Calculated properties

crystal, space group, system, theory, result
stannite-type Cu2CdSnTe4, -, uniaxial strain ε = -1.6% along [001], r2SCAN+rVV10, volume 30 Å³/atom
intermetallic TaW5Rh2, P-4m2, -, MACE-MPA-0 (machine-learned potential), E_form 0.0 eV atom⁻¹
NbTa3CN3, P3m1, -, DFT (LDA), density of electronic states g(E) within roughly 0.2 eV on either side of the Fermi level 0.342 states/eV per atom
Zr3NbN4 (zirconium niobium nitride), Pm-3m, using the Ti3NbN4 cell parameters, GAM, theoretical bandgap energy 0.0 eV